Computed values

[transition-state theory on rev-vdW-DF2//r2SCAN+rVV10] clean Cu(111) surface, reaction SiMe3Cl → C3H8ClSi* + H* (by C-H scission; SiMe3Cl = chlorotrimethylsilane), A = 0.88 nm², P = 10 Pa (remark: this method missed its lab check on sticking probabilities): Arrhenius Ea of the reaction from the adsorbed state at 250 °C = 1.30 eV, log10 of the rate constant from the adsorbed state in s⁻¹ at 250 °C = -0.5, log10 of the back-reaction rate constant in s⁻¹ at 250 °C = 5.5, log10 of the reaction probability per surface collision at 250 °C = -12.9
[transition-state theory on r2SCAN+rVV10] amorphous SiO2 with 4.1 OH per nm², reaction O-H* + Ru(EtCp)2 → O-Ru(EtCp)* + EtCpH (Ru(EtCp)2 = bis(ethylcyclopentadienyl)ruthenium) at a full inhibitor layer of acetic acid (bound by AcOH + OH* → C2H3O2* + H2O; 3.4 per nm²), less one molecule per cell,, 1.45 nm² cell, gas at 10 Pa (remark: not checked against measurements; one patch of a glass that a learned potential made; the slab has a lower form; with estimated vibrations): Arrhenius Ea of the reaction from the adsorbed state at 250 °C = 2.02 eV, log10 of the forward prefactor in s⁻¹ at 250 °C, with the adsorbed state as the initial state = 11.1, log10 of the rate constant from the adsorbed state in s⁻¹ at 250 °C = -8.4, log10 of the back-reaction rate constant in s⁻¹ at 250 °C = 5.5, activation energy from the local Arrhenius slope for gaseous product desorption at 250 °C = 1.21 eV, lg(A/s⁻¹), desorption of the gaseous product, T = 250 °C = 17.7
[transition-state theory on rev-vdW-DF2//r2SCAN+rVV10] amorphous HfO2 with 6.7 F per nm², reaction F* + BuSH → SBu* + HF (BuSH = butanethiol), 1.19 nm² cell, gas at 10 Pa (remark: this method missed its lab check on sticking probabilities; includes a rearrangement of the surface; one patch of a glass that a learned potential made; the slab has a lower form): Arrhenius Ea of the reaction from the adsorbed state at 250 °C = 1.51 eV, log10 of the rate constant from the adsorbed state in s⁻¹ at 250 °C = -1.8
[transition-state theory on optB88-vdW//r2SCAN+rVV10] clean Ru(0001) surface, reaction Ru(EtCp)2 → C14H17Ru* + H* (by C-H scission; Ru(EtCp)2 = bis(ethylcyclopentadienyl)ruthenium) at a full inhibitor layer of hexafluoroacetylacetone (enol) (bound by Hhfac → C5HO2F6* + ½ H2; 2.5 per nm²), A = 1.57 nm², P = 10 Pa (remark: not checked against measurements; the inhibitors move aside, over an unknown barrier; with estimated vibrations): Arrhenius Ea of the reaction from the adsorbed state at 250 °C = 0.69 eV, log10 of the rate constant from the adsorbed state in s⁻¹ at 250 °C = 6.2, log10 of the back-reaction rate constant in s⁻¹ at 250 °C = 7.3, log10 of the reaction probability per surface collision at 250 °C = -4.3
[transition-state theory on optB88-vdW//r2SCAN+rVV10] bare W(110), reaction HfCp2Me2 → Hf(C5H5)2Me* + Me* (HfCp2Me2 = bis(cyclopentadienyl)dimethylhafnium) at a full inhibitor layer of trimethoxy(propyl)silane (bound by Si(nPr)(OMe)3 → SiC5H13O2* + CH2O* + ½ H2; 2.0 per nm²), 1.48 nm² cell, gas at 10 Pa (remark: not checked against measurements; an unconfirmed saddle; the inhibitors move aside, over an unknown barrier; with estimated vibrations): Arrhenius Ea of the reaction from the adsorbed state at 250 °C = 1.61 eV, log10 of the rate constant from the adsorbed state in s⁻¹ at 250 °C = -5.5, log10 of the forward rate per site in s⁻¹ at 250 °C, ignoring the reverse reaction = -10.4
[transition-state theory on r2SCAN+rVV10] amorphous Si3N4 with 4.3 NH2 and 4.3 NH per nm², reaction N-H* + MoO2Br2 → N-MoO2Br* + HBr at a full inhibitor layer of acetylacetone (enol) (bound by Hacac + NH2* → C5H7O2* + NH3; 3.4 per nm²), less one molecule per cell,, 1.16 nm² cell, gas at 10 Pa (remark: not checked against measurements; from a constrained structure, not a true saddle; its edge-sharing tetrahedra may be unusually reactive; one patch of a glass that a learned potential made; the products lie above the transition state; the slab has a lower form; with estimated vibrations): Arrhenius Ea of the reaction from the adsorbed state at 400 °C = 1.11 eV, log10 of the forward prefactor in s⁻¹ at 400 °C, with the adsorbed state as the initial state = 13.2, log10 of the rate constant from the adsorbed state in s⁻¹ at 400 °C = 4.9, log10 of the reaction probability per surface collision at 400 °C = -5.8
[transition-state theory on optB88-vdW//r2SCAN+rVV10] clean Mo(110) surface, reaction MoCl5 → MoCl4* + Cl* at a full inhibitor layer of imidazole (bound by imidazole → C3H3N2* + ½ H2; 5.9 per nm²), A = 1.54 nm², P = 10 Pa (remark: not checked against measurements; each molecule is taken to wait as the bound ion; the adsorbed precursor is ionized, so this holds only at about one per cell; with estimated vibrations): Arrhenius Ea of the reaction from the adsorbed state at 400 °C = 2.01 eV, log10 of the rate constant from the adsorbed state in s⁻¹ at 400 °C = -3.1, log10 of the forward rate per site in s⁻¹ at 400 °C, ignoring the reverse reaction = -3.1
[transition-state theory on HSE06-D3(BJ)//r2SCAN+rVV10] amorphous Al₂O₃ surface bearing 7.2 OH groups per nm², reaction O-H* + MoO2Cl2 → O-MoO2Cl* + HCl at a full inhibitor layer of (dimethylamino)trimethylsilane (bound by SiMe3(NMe2) + H* → SiC3H9* + C2H7N; 2.7 per nm²), less one molecule per cell,, A = 1.11 nm², P = 10 Pa (remark: not checked against measurements; one patch of a glass that a learned potential made; the slab has a lower form; with estimated vibrations): Arrhenius Ea of the reaction from the adsorbed state at 400 °C = 0.73 eV, log10 of the rate constant from the adsorbed state in s⁻¹ at 400 °C = 7.7, log10 of the back-reaction rate constant in s⁻¹ at 400 °C = 9.9, log10[k_des(product) (s⁻¹)] at 400 °C = 13.0, log10 of the reaction probability per surface collision at 400 °C = 0.0
[transition-state theory on r2SCAN+rVV10] bare C54 TiSi₂(001) surface, reaction MoCl5 → MoCl4* + Cl* at a full inhibitor layer of pyridine (bound by pyridine → C5H4N* + H*; 3.8 per nm²), less one molecule per cell,, A = 1.57 nm², P = 10 Pa (remark: not checked against measurements; the inhibitors move aside, over an unknown barrier; the slab has a lower form; with estimated vibrations): Arrhenius Ea of the reaction from the adsorbed state at 400 °C = 0.15 eV, log10 of the forward prefactor in s⁻¹ at 400 °C, with the adsorbed state as the initial state = 13.2, log10 of the rate constant from the adsorbed state in s⁻¹ at 400 °C = 12.0, log10 of the reaction probability per surface collision at 400 °C = 0.0
[transition-state theory on optB88-vdW//r2SCAN+rVV10] Si(100)-(2×1), with one H on each dimer atom, reaction Si-H* + RuCp2 → Si-Ru(C5H5)* + CpH (RuCp2 = bis(cyclopentadienyl)ruthenium), 1.18 nm² cell, gas at 10 Pa (remark: r2SCAN+rVV10 missed its lab check on sticking probabilities): Arrhenius Ea of the reaction from the adsorbed state at 250 °C = 1.73 eV, log10 of the rate constant from the adsorbed state in s⁻¹ at 250 °C = -3.8, log10 of the back-reaction rate constant in s⁻¹ at 250 °C = 12.3, log10 of the reaction probability per surface collision at 250 °C = -14.9
[transition-state theory on optB88-vdW//r2SCAN+rVV10] clean (100) surface of TiN, reaction Ru(PhEt)(Et-chd) → Ru(PhEt)* + Et-chd* (Ru(PhEt)(Et-chd) = (1-ethyl-1,4-cyclohexadiene)(ethylbenzene)ruthenium) at a full inhibitor layer of pyridine (bound by pyridine → C5H4N* + ½ H2; 4.5 per nm²), less one molecule per cell,, A = 1.78 nm², P = 10 Pa (remark: not checked against measurements; from a constrained structure, not a true saddle; its electronic state is in doubt; with estimated vibrations): Arrhenius Ea of the reaction from the adsorbed state at 250 °C = 4.31 eV, log10 of the rate constant from the adsorbed state in s⁻¹ at 250 °C = -27.6
[transition-state theory on r2SCAN+rVV10] Cu₂O(100) with a bridging OH density of 5.6 nm⁻², as a model of the native oxide on Cu, reaction Ru(tmm)(CO)3 → Ru(tmm)(CO)2* + CO (Ru(tmm)(CO)3 = tricarbonyl(trimethylenemethane)ruthenium) at a full inhibitor layer of 3-hexyne (bound by hexyne + H* → C6H11*; 2.8 per nm²), less one molecule per cell,, A = 1.43 nm², P = 10 Pa (remark: not checked against measurements; with estimated vibrations): Arrhenius Ea of the reaction from the adsorbed state at 250 °C = 1.69 eV, log10 of the forward prefactor in s⁻¹ at 250 °C, with the adsorbed state as the initial state = 11.8, log10 of the rate constant from the adsorbed state in s⁻¹ at 250 °C = -4.5, log10 of the back-reaction rate constant in s⁻¹ at 250 °C = 8.5, activation energy from the local Arrhenius slope for gaseous product desorption at 250 °C = 0.66 eV, lg(A/s⁻¹), desorption of the gaseous product, T = 250 °C = 15.8